- CHfNW [P31m, trigonal]: optB86b-vdW (remark: doubtful: it includes the strain energy of another functional's geometry) energy of mixing from HfWN2 and HfWC2 in the P-6m2 structure -77.78 meV/atom